First-principles data

diamond cubic Si (Fd-3m), S on Si's site next to interstitial Cl, charge 0, spin 1/2, about Cs symmetry, nucleus: Cl with 1 Si at 2.09 Å, part of the defect, 2.76 Å from the atom with the most spin / hybrid DFT (HSE06) (remark: the isotropic part lacks core polarization; in a test radical the isotropic part was over 25% off the all-electron value) / isotropic ³⁵Cl hyperfine coupling a 81.4 MHz / axial ³⁵Cl hyperfine coupling b (A∥ = a + 2b) -1.86 MHz
carbon (Fd-3m), substitutional Cl dopant, charge +2, spin 1/2, about C3v symmetry, nucleus: Cl with 4 C at 1.73 to 2.05 Å, part of the defect, 2.05 Å from the atom with the most spin / PBEsol on HSE06 geometries (remark: the isotropic part lacks core polarization; in a test radical the isotropic part was over 25% off the all-electron value) / isotropic ³⁵Cl hyperfine coupling a 34.9 MHz / axial ³⁵Cl hyperfine coupling b (A∥ = a + 2b) 29.6 MHz
4H-SiC (P63mc), Cl on C's site next to interstitial H, 4H polytype, charge +1, spin 1/2, on the quasi-cubic site of C, about C1 symmetry, nucleus: Cl with 4 Si at 2.21 to 2.51 Å, part of the defect, 2.51 Å from the atom with the most spin / r²SCAN on HSE06 geometries (remark: the isotropic part lacks core polarization; in a test radical the isotropic part was over 25% off the all-electron value) / isotropic ³⁵Cl hyperfine coupling a 72.7 MHz / axial ³⁵Cl hyperfine coupling b (A∥ = a + 2b) 1.92 MHz